gaseous WCl3Br, name: bromotrichlorotungsten; ωB97X-D3(BJ); Hirshfeld atomic charge of W 0.45 e; net charge on each Cl atom from Hirshfeld population analysis -0.12 e; Hirshfeld atomic charge of Br -0.10 e; spin population (Hirshfeld) of the tungsten atom 1.49; Hirshfeld spin on each Cl 0.13; spin population (Hirshfeld) of the bromine atom 0.14
gaseous WF2(OH)⁻, triplet, anion of: difluoro(hydroxo)tungsten; ωB97X-D3(BJ); Hirshfeld atomic charge of W -0.07 e; net charge on each F atom from Hirshfeld population analysis -0.32 e; Hirshfeld (stockholder) charge of coordinated OH -0.29 e; spin population (Hirshfeld) of the tungsten atom 1.82; Hirshfeld spin on each F 0.07; Hirshfeld spin population on the hydroxo ligand 0.05